Computed values

| crystal | symmetry | system | method | result | expt. |
|---|---|---|---|---|---|
| Pt7Ga | Fm-3m | - | isotropic Eliashberg theory in r²SCAN | superconducting temperature by isotropic Eliashberg theory 1.5 K | - |
| ZrNb2C3 | I4/mmm | spin-orbit: if heavy | r2SCAN meta-GGA | logarithmic mean energy of the phonons that couple in r2SCAN, with any correction for spin-orbit coupling 23.2 meV; London penetration depth without defects 44 nm; coherence length without defects in r2SCAN, with any correction for spin-orbit coupling 33 nm; spread of the superconducting gap over the Fermi surface in r2SCAN, with any correction for spin-orbit coupling 54 %; product of λ and the phonons' mean square energy in r2SCAN, with any correction for spin-orbit coupling 1314 meV² | - |
| RbKNi4Co2O12 | C2/m | temperature: 300, mass of: K, mass: 85.5 | Boltzmann equation in r²SCAN+U, with K's mass set to 85.5 | mean lattice thermal conductivity at 300 K by the Boltzmann equation in r2SCAN+U, with one element's mass changed 43.24 W/(m K); lattice thermal conductivity in its best direction at 300 K by the Boltzmann equation in r2SCAN+U, with one element's mass changed 68.45 W/(m K); lattice thermal conductivity in its worst direction at 300 K by the Boltzmann equation in r2SCAN+U, with one element's mass changed 1.59 W/(m K); ratio of the best direction's lattice thermal conductivity to the worst's at 300 K by the Boltzmann equation in r2SCAN+U, with one element's mass changed 43.09; mean lattice thermal conductivity with one isotope of each element at 300 K by the Boltzmann equation in r2SCAN+U, with one element's mass changed 47.20 W/(m K); mean width of the phonons, as a share of their frequency, at 300 K by the Boltzmann equation in r2SCAN+U, with one element's mass changed 0.58 % | - |
| BeMo2O4 | Fd-3m | - | r²SCAN+U | magnetic moment 0.9 μB/atom | - |
| Na2CaNb4O8 | P2/c | - | HSE06 hybrid DFT | theoretical least direct gap 2.42 eV; density 5.59 g/cm³; energy above competing phases 9 meV/atom | - |
| LaMg5Sb9Se9S11 | P1 | gap: HSE06 | r²SCAN with the gap of HSE06, with independent particles | highest principal long-wave refractive index 2.90; energy of the single oscillator that stands for its dispersion 4.4 eV | - |
| Na4NiO3 | C2/m | - | r²SCAN+U | volume 14 Å³/atom | - |
| bismuth(III) oxide | Pa-3 | - | r2SCAN meta-GGA | density 8.50 g/cm³; energy above competing phases 28 meV/atom; cohesive energy 3.87 eV/atom | Bi2O3 (P21/c): cohesive energy 3.61 eV per atom (heats of formation); Bi2O3 (bismite, P21/c): density 9 g/cm³ |